Calculated properties

Within HSE06 ΔSCF on r2SCAN+rVV10 geometries, a surface Hf atom (bonded to 5 O and F, and to F of the adsorbate; 3.3 Å below the adsorbate-free surface's top heavy atom) beside intact adsorbed SiF4 on amorphous HfO2 with 6.7 F per nm² (coverage 0.84 per nm²) (remark: its lab check passed, but had no case like this; one small patch, and a learned potential made the glass; the surface is metastable, as it has a lower form; its calibration, in a metal, may not carry over; a bond of the surface opens; less sure for a transition metal in a compound) is found to have a Hf 4f7/2 core-level binding energy (CLBE, from the surface's pre-adsorption vacuum level, aligned to one measured peak) of 22.54 eV.